crystal & space group & system & observed & functional & CBM depth below vacuum [eV] \\
\hline
InSb & P42/mnm & (101) surface, 12.0 Å film & InSb (phase not stated): electron affinity 4.59 eV (77 K) & HSE06 & 3.9 \\
Al$_{3}$AsSb$_{2}$ & #119 & (100) slab, 10.6 Å film & - & HSE06 & 4.2 \\